Calculated properties

compound, symmetry, method, result
BaNi2Ge2, Cmcm, r²SCAN, E_form -0.52 eV per atom
RbHfF5, Cmce, r²SCAN, shortest Hf–F distance 2.00 Å; shortest Rb–F distance 2.78 Å